PBE+D3(BJ) predicts that AgBiO2 in C2/m (remark: doubtful: it includes the strain energy of another functional's geometry) has a formation enthalpy of -0.75 eV atom⁻¹. r2SCAN gives Hf2BiKO6 in No. 38 (relaxed from the Cm phase) (remark: doubtful: it includes the strain energy of another functional's geometry) a ΔE relative to Amm2 of 0.02 meV/atom.